1. Si2N2O (disilicon dinitride oxide) (Cmc2_1), vanadium substituting for Si, charge -1, spin 1, about C1 symmetry, nucleus: Si with 1 O at 1.64 Å and 3 N at 1.67 to 1.74 Å, 3.2 Å from the atom with the most spin: DD-PBE0 on HSE06 geometries (remark: the isotropic part lacks core polarization) isotropic ²⁹Si hyperfine parameter A_iso -9.87 MHz, silicon-29 dipolar hyperfine coupling constant (A∥ − A_iso)/2 -0.79 MHz
2. zinc-blende Si0.5Ge0.5, Mn substituting for Si (Mn_Si), an ordered alloy, charge 0, spin 3/2, about C3v symmetry, nucleus: Si with 4 Ge at 2.37 to 2.40 Å, 4.01 Å from the atom with the most spin, mean of 3 alike: r2SCAN on HSE06 geometries (remark: may be spin-contaminated; sensitive to the k-mesh; the isotropic part lacks core polarization) isotropic ²⁹Si hyperfine parameter A_iso -9.08 MHz, silicon-29 dipolar hyperfine coupling constant (A∥ − A_iso)/2 -0.95 MHz
3. diamond cubic silicon, interstitial Cu atom next to substitutional Sn (Cu_i–Sn_Si), charge 0, spin 1/2, about C2v symmetry, nucleus: Si with 4 Si at 2.35 to 2.36 Å, 4.8 Å from the atom with the most spin, mean of 2 alike: hybrid DFT (HSE06) (remark: probably depends on the cell's size; the isotropic part lacks core polarization) isotropic ²⁹Si hyperfine parameter A_iso -76.7 MHz, silicon-29 dipolar hyperfine coupling constant (A∥ − A_iso)/2 -2.36 MHz
4. HfSiO4 (I41/amd), Al on Si's site next to F on O's site, charge +1, spin 1/2, about C1 symmetry, nucleus: Si with 4 O at 1.63 Å, 3.28 Å from the atom with the most spin: r2SCAN on HSE06 geometries (remark: the isotropic part lacks core polarization) isotropic ²⁹Si hyperfine parameter A_iso 4.59 MHz, silicon-29 dipolar hyperfine coupling constant (A∥ − A_iso)/2 -0.28 MHz
5. 4H-silicon carbide, Ti substituting for Si next to O substituting for C (Ti_Si–O_C), 4H polytype, charge +1, spin 1/2, on the hexagonal site of C and the quasi-cubic site of Si, about Cs symmetry, nucleus: Si with 4 C at 1.83 to 1.91 Å, 3.11 Å from the atom with the most spin, mean of 2 alike: hybrid DFT (HSE06) (remark: the isotropic part lacks core polarization) isotropic ²⁹Si hyperfine parameter A_iso -24.0 MHz, silicon-29 dipolar hyperfine coupling constant (A∥ − A_iso)/2 -1.25 MHz
6. beta-silicon nitride, antisite Si on the N sublattice next to C substituting for N (Si_N–C_N), charge -1, spin 1/2, on the N site with 3 Si at a mean 1.73 Å and the N site with 3 Si at a mean 1.73 Å, about C1 symmetry, nucleus: Si with 4 N at 1.69 to 1.74 Å, 3.05 Å from the atom with the most spin: r2SCAN on HSE06 geometries (remark: this charge is never the stable one; the isotropic part lacks core polarization) isotropic ²⁹Si hyperfine parameter A_iso -57.2 MHz, silicon-29 dipolar hyperfine coupling constant (A∥ − A_iso)/2 -2.41 MHz
7. quartz (silica) (P3_221), P substituting for Si next to Hf substituting for Si (P_Si–Hf_Si), charge 0, spin 1/2, about C1 symmetry, nucleus: Si with 4 O at 1.60 to 1.63 Å, 3.14 Å from the atom with the most spin: DD-PBE0 on HSE06 geometries (remark: this charge is never the stable one; the isotropic part lacks core polarization) isotropic ²⁹Si hyperfine parameter A_iso -5.18 MHz, silicon-29 dipolar hyperfine coupling constant (A∥ − A_iso)/2 -1.83 MHz
8. tetragonal germanium dioxide, O vacancy next to Si substituting for Ge (V_O–Si_Ge), charge +1, spin 1/2, about C2v symmetry, nucleus: Si with 5 O at 1.67 to 1.76 Å, part of the defect, 3.76 Å from the atom with the most spin: DD-PBE0 on HSE06 geometries (remark: this charge is never the stable one; the isotropic part lacks core polarization) isotropic ²⁹Si hyperfine parameter A_iso -3.25 MHz, silicon-29 dipolar hyperfine coupling constant (A∥ − A_iso)/2 -1.02 MHz